Calculated properties

V4Cr (I4/m) by PET-OMat-S (machine-learned potential) -> single-crystal elastic constant C44 8.41 GPa, VRH Poisson's ratio 0.439, longitudinal sound velocity vl (polycrystalline) 5.716 km/s, vt (polycrystal) 1.891 km/s, elastic Debye temperature θD 272.3 K
tetragonal lanthanum manganese oxide La2MnO2 (I4/mmm, tetragonal) by PET-OMat-S (machine-learned potential) (remark: not the ground state; doubtful: it relaxed to a cell whose proportions differ from the given one's by over 8%) -> single-crystal elastic constant C44 22.39 GPa, VRH Poisson's ratio 0.205, longitudinal sound velocity vl (polycrystalline) 3.624 km/s, vt (polycrystal) 2.208 km/s, elastic Debye temperature θD 249.9 K
tetragonal In2BP3 (I-4m2, tetragonal) by PET-OMat-S (machine-learned potential) -> single-crystal elastic constant C44 45.29 GPa, VRH Poisson's ratio 0.292, empirically estimated Vickers hardness 5.751 GPa, longitudinal sound velocity vl (polycrystalline) 5.395 km/s, vt (polycrystal) 2.922 km/s, elastic Debye temperature θD 353.7 K
rhombohedral ScCaTeSe (R3m, rhombohedral) by PET-OMat-S (machine-learned potential) -> single-crystal elastic constant C44 43.59 GPa, VRH Poisson's ratio 0.252, longitudinal sound velocity vl (polycrystalline) 4.516 km/s, vt (polycrystal) 2.601 km/s, elastic Debye temperature θD 291.1 K
trigonal AlGaAsSb (P3m1, trigonal) by PET-OMAD-S (machine-learned potential) -> single-crystal elastic constant C44 25.36 GPa, VRH Poisson's ratio 0.272, empirically estimated Vickers hardness 4.510 GPa, longitudinal sound velocity vl (polycrystalline) 4.476 km/s, vt (polycrystal) 2.506 km/s, elastic Debye temperature θD 281.7 K
tetragonal intermetallic Ti2IrAg (P4/mmm, tetragonal) by PBEsol -> single-crystal elastic constant C44 76.30 GPa
rhombohedral strontium silver phosphide SrAg4P2 (R-3m, rhombohedral) by PET-OMat-S (machine-learned potential) -> single-crystal elastic constant C44 21.29 GPa, VRH Poisson's ratio 0.352, longitudinal sound velocity vl (polycrystalline) 3.734 km/s, vt (polycrystal) 1.782 km/s, elastic Debye temperature θD 219.3 K
CaRhO6I (P312) by MACE-MPA-0+D3(BJ) (machine-learned potential) -> single-crystal elastic constant C44 42.48 GPa, VRH Poisson's ratio 0.281, longitudinal sound velocity vl (polycrystalline) 5.522 km/s, vt (polycrystal) 3.050 km/s, elastic Debye temperature θD 428.0 K
TaAgPtNi (I-4m2) by PET-OMat-S (machine-learned potential) -> single-crystal elastic constant C44 82.45 GPa, VRH Poisson's ratio 0.386
trigonal HfSrP2O8 (P-3, trigonal) by SevenNet-l3i5 (machine-learned potential) -> single-crystal elastic constant C44 38.25 GPa, VRH Poisson's ratio 0.292, longitudinal sound velocity vl (polycrystalline) 5.139 km/s, vt (polycrystal) 2.786 km/s, elastic Debye temperature θD 380.2 K
YAg2Al3 (P6/mmm) by MACE-MPA-0 (machine-learned potential) -> single-crystal elastic constant C44 51.32 GPa, VRH Poisson's ratio 0.272, longitudinal sound velocity vl (polycrystalline) 5.430 km/s, vt (polycrystal) 3.037 km/s, elastic Debye temperature θD 377.9 K
rhombohedral indium gallium aluminum arsenide In3GaAl3As7 (R3m, rhombohedral) by PET-MAD-S 1.6 (machine-learned potential) -> single-crystal elastic constant C44 28.76 GPa, VRH Poisson's ratio 0.277, empirically estimated Vickers hardness 4.897 GPa, longitudinal sound velocity vl (polycrystalline) 4.682 km/s, vt (polycrystal) 2.600 km/s, elastic Debye temperature θD 294.0 K
Cs2ZnCl4F (P4/mmm) by SevenNet-l3i5 (machine-learned potential) -> single-crystal elastic constant C44 10.92 GPa, highest Gamma-point phonon wavenumber of the calculated cell 176.1 cm^-1, VRH Poisson's ratio 0.281, longitudinal sound velocity vl (polycrystalline) 2.775 km/s, vt (polycrystal) 1.533 km/s, elastic Debye temperature θD 159.6 K
rhombohedral strontium lead fluoride SrPbF6 (R-3, rhombohedral) by SevenNet-l3i5 (machine-learned potential) -> single-crystal elastic constant C44 22.23 GPa, VRH Poisson's ratio 0.156, longitudinal sound velocity vl (polycrystalline) 2.510 km/s, vt (polycrystal) 1.603 km/s, elastic Debye temperature θD 192.9 K
cubic intermetallic MgCuNiAl (F-43m, cubic) by HSE06 -> single-crystal elastic constant C44 81.21 GPa, VRH Poisson's ratio 0.285, longitudinal sound velocity vl (polycrystalline) 5.865 km/s, vt (polycrystal) 3.214 km/s, elastic Debye temperature θD 449.5 K
Nb3Ru4Ag (I4/mmm) by SevenNet-0 (machine-learned potential) -> single-crystal elastic constant C44 29.72 GPa, VRH Poisson's ratio 0.427, longitudinal sound velocity vl (polycrystalline) 4.729 km/s, vt (polycrystal) 1.688 km/s, elastic Debye temperature θD 226.0 K